Calculated properties

MgCuAgZn6 in Cm, +1.5% biaxial strain in the (010) plane; GGA-PBEsol; volume 14.5 Å³/atom
BeCa<sub>3</sub>N<sub>2</sub>O in #123; AFQMC; cohesive energy 4.741 eV/atom
Pb4SiC3 in P-6m2; vdW-DF3-opt1; density of states within about 0.2 eV of the Fermi level 0.460 states/eV per atom
SnZr<sub>4</sub>InN<sub>4</sub> in #8; r²SCAN; energy of formation -1.11 eV/atom
Pt2AgIn4 in R-3m; r²SCAN; energy of formation -0.43 eV/atom
TaHf in #221, -2.25% equibiaxial strain in (001); PET-OMAD-S (machine-learned potential); lowest optical phonon at the zone centre (negative if imaginary) 139.0 cm⁻¹
SnSb<sub>2</sub>Te<sub>4</sub> in #166; TM; computed smallest direct gap 0.302 eV
TiSeS<sub>4</sub> in #10; HSE06+D3; lattice constant a 5.827 Å; lattice constant b 3.447 Å; lattice constant c 6.082 Å; density 3.467 g/cm³; mean distance to the nearest neighbour 2.421 Å; β of the conventional cell 90.64 °
Ag<sub>3</sub>Ni<sub>5</sub> in #69; TM; net moment 0.32 μB/atom
CoIrFe<sub>4</sub>Ge<sub>2</sub> in #115; r²SCAN; computed band gap 0.00 eV
PdPtSi<sub>2</sub> in #11, -2% equibiaxial strain in (100); GGA-PBEsol; density of states within about 0.2 eV of the Fermi level 0.245 states/eV per atom; energy relative to the unstrained cell 11.01 meV/atom; mean in-plane stress, positive in tension -5.893 GPa
Al<sub>4</sub>HgSb<sub>4</sub>Te in #160; PET-OMAD-S (machine-learned potential); volume 30.1 Å³/atom
C<sub>6</sub>F<sub>4</sub>Cl<sub>2</sub> in #14; rVV10; volume 14.9 Å³/atom
6H-ZnS, -3% [11-20] uniaxial strain; r²SCAN; mean electron mass 0.20 m_e; vs measured: unstrained ZnS (phase not stated): electron mass 0.28 m_e (300 K)
In<sub>4</sub>Rh<sub>3</sub> in #166; GGA-PBEsol; density of states within about 0.2 eV of the Fermi level 0.503 states/eV per atom
SnRhTe in #14, under an applied pressure of 1.5 GPa; PET-OMat-S (machine-learned potential); volume 22.7 Å³/atom